Crystal, Case, Theory, Remark, Theoretical band gap (counting any defect levels) [eV]
"polar orthorhombic (Pca21) Hf0.5Zr0.5O2 with Gd on 3.12% of the cation sites, Sc on 3.12% of the cation sites and compensating vacancies on 1.56% of the O sites", "stress-free, one quasi-random Hf15Zr15GdScO63 cell", PBEsol, not checked against measurements; 4f levels left out, 3.34